Compound & Case & Method & Remark & Result \\
\hline
amorphous In-Ga-Zn oxide (In:Ga:Zn = 1:2:1) & O atom (bonded to 1 In and 2 Ga at 1.86 to 2.14 Å), defect-free, quenched sample 4 & r²SCAN with semicore states & such values missed their lab check; a learned potential made the glass & quadrupole coupling C_Q of ¹⁷O 6.55 MHz \\
amorphous InGaZnO4 of low density (5.24 g/cm³) & O atom (bonded to 2 In and 1 Zn; to 2 In and 2 Zn without the defect; 2.71 Å from the defect) at interstitial H (charge -1; as a hydroxyl; nearest metals Ga at 2.4 Å, Zn at 2.5 Å, Ga at 2.6 Å, Zn at 2.6 Å and Zn at 3.0 Å) & r2SCAN meta-GGA & such values missed their lab check; a learned potential made the glass; metals trap two of the electrons, and in HSE06 such forms are almost never as stable as charge +1; includes a lasting rearrangement of the glass & quadrupole coupling C_Q of ¹⁷O 3.98 MHz; field-gradient asymmetry η 0.47 \\
amorphous In-Ga-O with In:Ga = 1:1 & O atom (bonded to 1 In and 2 Ga; to 2 In and 1 Ga without the defect; 1.98 Å from the defect) at an O vacancy holding one H (charge +1; as H on metal; the missing O was bonded to 1 In and 2 Ga; nearest metals Ga at 1.8 Å, Ga at 2.2 Å, In at 2.5 Å, Ga at 2.8 Å and In at 3.6 Å) & HSE06 on r²SCAN geometries & such values missed their lab check; a learned potential made the glass & quadrupole coupling C_Q of ¹⁷O 6.61 MHz \\
amorphous multicomponent oxide with In, Ga and Zn cations in a mole ratio of 4:2:3 & O atom (bonded to 1 In, 1 Ga and 2 Zn; 2.96 Å from the defect) at an O vacancy holding one H (charge +1; as H on metal; the missing O was bonded to 3 In; nearest metals In at 2.1 Å, In at 2.2 Å, In at 2.4 Å, In at 3.1 Å and In at 3.2 Å) & r2SCAN meta-GGA & such values missed their lab check; a learned potential made the glass & quadrupole coupling C_Q of ¹⁷O -2.52 MHz; field-gradient asymmetry η 0.78 \\
amorphous Ga-Zn-O with Ga:Zn = 1:2 & O atom (bonded to 2 Ga and 2 Zn at 1.89 to 2.12 Å), defect-free, quenched sample 1 & HSE06 on r²SCAN geometries & such values missed their lab check; a learned potential made the glass & quadrupole coupling C_Q of ¹⁷O 1.29 MHz \\
amorphous multicomponent oxide with In, Ga and Zn cations in a mole ratio of 3:1:1 & O atom (bonded to 2 In and 1 Ga; 3.55 Å from the defect) at an O vacancy (charge +2; the missing O was bonded to 2 In and 1 Zn; nearest metals In at 2.6 Å, In at 2.6 Å, Zn at 2.9 Å, Ga at 3.1 Å and In at 3.5 Å) & HSE06 on r²SCAN geometries & such values missed their lab check; a learned potential made the glass; includes a lasting rearrangement of the glass & quadrupole coupling C_Q of ¹⁷O 5.78 MHz \\
amorphous multicomponent oxide with In, Ga and Zn cations in a mole ratio of 1:1:2 & O atom (bonded to 1 In, 1 Ga and 2 Zn; 3.74 Å from the defect) at an O vacancy (charge 0; the missing O was bonded to 1 In and 2 Zn; nearest metals In at 1.8 Å, Zn at 1.8 Å, Zn at 2.2 Å, Zn at 2.8 Å and In at 3.4 Å) & r2SCAN meta-GGA & such values missed their lab check; a learned potential made the glass & quadrupole coupling C_Q of ¹⁷O -3.27 MHz; field-gradient asymmetry η 0.45 \\
amorphous multicomponent oxide with In, Ga and Zn cations in a mole ratio of 1:4:1 & O atom (bonded to 2 In and 1 Ga; 2.66 Å from the defect) at an O vacancy (charge +2; the missing O was bonded to 1 In and 2 Ga; nearest metals In at 2.2 Å, Ga at 2.7 Å, Ga at 2.8 Å, In at 3.3 Å and Ga at 3.5 Å) & LAK on r²SCAN geometries & such values missed their lab check; a learned potential made the glass & quadrupole coupling C_Q of ¹⁷O 3.82 MHz \\
amorphous multicomponent oxide with In, Ga and Zn cations in a mole ratio of 1:1:4 & O atom (bonded to 2 Ga and 1 Zn; 2.77 Å from the defect) at an O vacancy holding two H (charge +2; as one H on metal and a hydroxyl; the missing O was bonded to 1 Ga and 2 Zn; nearest metals Ga at 1.8 Å, Zn at 1.9 Å, Zn at 2.9 Å, Ga at 3.3 Å and Zn at 3.4 Å) & r2SCAN meta-GGA & such values missed their lab check; a learned potential made the glass & quadrupole coupling C_Q of ¹⁷O 5.01 MHz; field-gradient asymmetry η 0.05 \\
amorphous multicomponent oxide with In, Ga and Zn cations in a mole ratio of 2:1:1 & O atom (bonded to 3 In at 2.02 to 2.14 Å), defect-free, quenched sample 2 & HSE06 on r²SCAN geometries & such values missed their lab check; a learned potential made the glass; the sign means little, as η is near 1 & quadrupole coupling C_Q of ¹⁷O 5.69 MHz \\
amorphous In-Ga-Zn oxide (In:Ga:Zn = 5:1:6) & O atom (bonded to 2 Ga and 1 Zn; 2.92 Å from the defect) at an O vacancy (charge +2; the missing O was bonded to 2 In and 2 Zn; nearest metals Zn at 1.9 Å, In at 2.2 Å, In at 2.3 Å, Zn at 2.6 Å and Ga at 3.2 Å) & LAK on r²SCAN geometries & such values missed their lab check; a learned potential made the glass & quadrupole coupling C_Q of ¹⁷O 5.53 MHz \\
amorphous In-Zn-O with In:Zn = 1:1 & O atom (bonded to 2 In and 2 Zn; 3.23 Å from the defect) at an O vacancy (charge 0; the missing O was bonded to 3 In and 1 Zn; nearest metals Zn at 1.8 Å, In at 2.0 Å, In at 2.5 Å, In at 2.7 Å and Zn at 2.8 Å) & r2SCAN meta-GGA & such values missed their lab check; a learned potential made the glass & quadrupole coupling C_Q of ¹⁷O -2.17 MHz; field-gradient asymmetry η 0.28 \\
amorphous In-Zn-O with In:Zn = 2:1 & O atom (bonded to 2 In and 2 Zn; 3.36 Å from the defect) at an O vacancy holding one H (charge +1; as H on metal; the missing O was bonded to 3 In and 1 Zn; nearest metals Zn at 1.8 Å, In at 2.1 Å, In at 2.3 Å, In at 2.6 Å and In at 3.4 Å) & r2SCAN meta-GGA & such values missed their lab check; a learned potential made the glass & quadrupole coupling C_Q of ¹⁷O 2.27 MHz; field-gradient asymmetry η 0.45 \\
amorphous Ga-Zn-O with Ga:Zn = 1:5 & O atom (bonded to 1 Ga and 2 Zn; 2.90 Å from the defect) at an O vacancy (charge 0; the missing O was bonded to 1 Ga and 2 Zn; nearest metals Ga at 1.6 Å, Zn at 1.6 Å, Zn at 1.7 Å, Zn at 3.2 Å and Ga at 3.3 Å) & LAK on r²SCAN geometries & such values missed their lab check; a learned potential made the glass & quadrupole coupling C_Q of ¹⁷O 4.12 MHz \\
amorphous In-Ga oxide (In:Ga = 1:2) & O atom (bonded to 1 In and 2 Ga; to 2 In and 2 Ga without the defect; 3.77 Å from the defect) at an O vacancy holding two H (charge +2; as one H on metal and a hydroxyl; the missing O was bonded to 1 In and 2 Ga; nearest metals Ga at 1.8 Å, In at 2.1 Å, Ga at 2.2 Å, In at 3.3 Å and Ga at 3.6 Å) & LAK on r²SCAN geometries & such values missed their lab check; a learned potential made the glass; the structure isn't a minimum in HSE06 & quadrupole coupling C_Q of ¹⁷O 4.14 MHz \\
amorphous In-Zn-O with In:Zn = 5:1 & O atom (bonded to 4 In; 3.40 Å from the defect) at an O vacancy holding one H (charge +1; as H on metal; the missing O was bonded to 4 In; nearest metals In at 2.2 Å, In at 2.3 Å, In at 2.5 Å, In at 2.7 Å and Zn at 2.9 Å) & r2SCAN meta-GGA & such values missed their lab check; a learned potential made the glass; the sign means little, as η is near 1 & quadrupole coupling C_Q of ¹⁷O -2.93 MHz; field-gradient asymmetry η 0.93 \\